Crystal & Symmetry & Case & Method & Remark & Result \\
\hline
Cr$_2$InS$_4$ & I4$_1$/amd, No. 141 & - & N12 & - & electronic DOS in a window of about ±0.4 eV centered on the Fermi energy 0.561 states/eV per atom; DOS spin polarization near E$_F$ -40.18 %; maximum local spin moment 2.515 μB \\
ZrIrAs & Imm2, No. 44 & neutral arsenic interstitial, calculated in a cell of 24 atoms & DFT (PBEsol) & - & electronic DOS in a window of about ±0.4 eV centered on the Fermi energy 0.407 states/eV per atom \\
TaNiGa & P31m & Sn substituting for Ga, 1 in 9 & hybrid DFT (HSE06) & - & electronic DOS in a window of about ±0.4 eV centered on the Fermi energy 0.360 states/eV per atom \\
β1-Cu3Al & Fm-3m & Si substituting for Cu (next to 4 Al and 4 Cu), 1 in 24 & hybrid DFT (HSE06) & - & electronic DOS in a window of about ±0.4 eV centered on the Fermi energy 0.217 states/eV per atom \\
Rh$_4$NiSi$_2$ & R$\bar{3}$m, No. 166 & arsenic incorporated on the silicon sublattice, substituted fraction x = 1/8 & DFT (PBEsol) & - & electronic DOS in a window of about ±0.4 eV centered on the Fermi energy 0.786 states/eV per atom \\
Zr$_6$FeBi$_2$ & P31m, No. 157 & antimony incorporated on the bismuth sublattice, substituted fraction x = 1/6 & OFR2 & doubtful: the cells may differ in a second way, such as a distortion that only some of them made, so their differences needn't come from the stated change & electronic DOS in a window of about ±0.4 eV centered on the Fermi energy 0.936 states/eV per atom \\
La2Ir4AlSn3 & P-4m2 & - & HSE12 & - & electronic DOS in a window of about ±0.4 eV centered on the Fermi energy 0.469 states/eV per atom \\
TiMo$_5$Ir$_2$ & P$\bar{4}$m2, No. 115 & neutral vacant iridium site, calculated in a cell of 32 atoms & DFT (PBEsol) & - & electronic DOS in a window of about ±0.4 eV centered on the Fermi energy 0.990 states/eV per atom \\
In$_4$NP$_2$As & Pmm2, No. 25 & neutral hydrogen interstitial defect, calculated in a cell of 32 atoms & DFT (r2SCAN) & - & electronic DOS in a window of about ±0.4 eV centered on the Fermi energy 0.117 states/eV per atom \\
V$_3$PtN & Pm$\bar{3}$m, No. 221 & carbon incorporated on the nitrogen sublattice, substituted fraction x = 1/7 & hybrid DFT (HSE06) & - & electronic DOS in a window of about ±0.4 eV centered on the Fermi energy 0.618 states/eV per atom \\
Ti3CrN4 & Pmmm & neutral N vacancy (site 3 of 3), 32-atom cell & DFT (r2SCAN) & - & electronic DOS in a window of about ±0.4 eV centered on the Fermi energy 0.414 states/eV per atom; DOS spin polarization near E$_F$ -0.95 %; maximum local spin moment 2.553 μB \\
SrAgSi & I$\bar{4}$m2, No. 119 & - & DFT (PBEsol) & - & electronic DOS in a window of about ±0.4 eV centered on the Fermi energy 0.540 states/eV per atom \\
Ni$_{12}$ZnSb$_3$ & P4/mmm, No. 123 & - & DFT (PBEsol) & - & electronic DOS in a window of about ±0.4 eV centered on the Fermi energy 0.772 states/eV per atom; G$_H$ 82.98 GPa; Young's modulus E in the Hill approximation 218.0 GPa; C$_{11}$ 289.3 GPa; C$_{12}$ 140.2 GPa; C$_{13}$ 158.3 GPa \\
NbO$_2$ & Cmcm, No. 63 & - & r2SCAN-L & - & electronic DOS in a window of about ±0.4 eV centered on the Fermi energy 0.440 states/eV per atom \\
SrPd2Bi2 & P-1 & neutral Pd vacancy (9-fold site), 30-atom cell & DFT (r2SCAN) & - & electronic DOS in a window of about ±0.4 eV centered on the Fermi energy 0.477 states/eV per atom \\
WRu$_4$Al$_3$ & I4/mmm, No. 139 & cadmium incorporated on the aluminum sublattice (site 1 of 2), substituted fraction x = 1/12 & DFT (r2SCAN) & - & electronic DOS in a window of about ±0.4 eV centered on the Fermi energy 0.398 states/eV per atom \\
Ti$_3$Ta$_4$NbC$_4$ & P3m1, No. 156 & hafnium incorporated on the niobium sublattice, substituted fraction x = 1/4 & HSE12s & - & electronic DOS in a window of about ±0.4 eV centered on the Fermi energy 0.484 states/eV per atom \\
Zr$_3$AlC$_2$ MAX phase & - & sulfur incorporated on the carbon sublattice, substituted fraction x = 1/12 & DFT (LDA) & - & electronic DOS in a window of about ±0.4 eV centered on the Fermi energy 0.320 states/eV per atom \\
SnMoSe$_4$ & Cm, No. 8 & neutral vacant tin site, calculated in a cell of 36 atoms & DFT (LDA) & - & electronic DOS in a window of about ±0.4 eV centered on the Fermi energy 0.515 states/eV per atom \\
Pt2Ni3Si2 & C2/m & - & r2SCAN-L & - & electronic DOS in a window of about ±0.4 eV centered on the Fermi energy 0.552 states/eV per atom \\
Fe$_3$Sn & P6$_3$/mmc, No. 194 & platinum incorporated on the iron sublattice, substituted fraction x = 1/18 & hybrid DFT (HSE06) & - & electronic DOS in a window of about ±0.4 eV centered on the Fermi energy 0.326 states/eV per atom; DOS spin polarization near E$_F$ -26.25 %; total magnetization of the cell 47.67 μB; maximum local spin moment 3.041 μB \\
Hf$_9$TiIn$_2$ & P4/mmm, No. 123 & tantalum incorporated on the hafnium sublattice (site 2 of 4), substituted fraction x = 1/18 & hybrid DFT (HSE06) & - & electronic DOS in a window of about ±0.4 eV centered on the Fermi energy 0.793 states/eV per atom \\
rock-salt TaC & Fm-3m & Al substituting for Ta, 1 in 16 & hybrid DFT (HSE06) & - & electronic DOS in a window of about ±0.4 eV centered on the Fermi energy 0.278 states/eV per atom \\
Sr$_2$Rh$_4$Ga$_3$Sn & P$\bar{4}$m2, No. 115 & neutral antisite tin on the rhodium sublattice (site 1 of 3), calculated in a cell of 30 atoms & BLYP & - & electronic DOS in a window of about ±0.4 eV centered on the Fermi energy 0.513 states/eV per atom \\